First-principles data

compound & symmetry & functional & remark & ΔH_mix relative to MnPdGe (P-62m) and MnPdSi (P-62m) [meV per atom] \\
\hline
Ge1 Mn3 Pd3 Si2 & P-6, no. 174 & DFT (PBE) & doubtful: it includes the strain energy of another functional's geometry & -7.082 \\